Computed values

Within r²SCAN, O6Pb2RuTa (P4/mmm, #123) (at 15 GPa) is found to have a volume change of -6.419 %.